Simulation summary

calcium manganese aluminum oxide CaMnAlO₄ (Pnma) | DFT (r2SCAN) | density 3.59 g cm⁻³ | signed distance to the hull of all other phases (positive above) 65 meV atom⁻¹ | atomisation energy per atom 5.74 eV/atom
potassium tungsten nitride KW₆N₉ (P-62m) | DFT (r2SCAN) | density 9.97 g cm⁻³ | signed distance to the hull of all other phases (positive above) 122 meV atom⁻¹ | atomisation energy per atom 6.18 eV/atom | density of states at the Fermi level 0.29 per eV per atom
HgIn₄Ge₄Si₅As₆ (Pmn2₁) | DFT (r2SCAN) | density 5.16 g cm⁻³ | signed distance to the hull of all other phases (positive above) 83 meV atom⁻¹ | atomisation energy per atom 3.40 eV/atom | density of states at the Fermi level 0.04 per eV per atom
Sc-Mg compound ScMg₃ (Pm-3m) | DFT (r2SCAN) | density 2.15 g cm⁻³ | signed distance to the hull of all other phases (positive above) -3 meV atom⁻¹ | atomisation energy per atom 2.32 eV/atom | density of states at the Fermi level 0.82 per eV per atom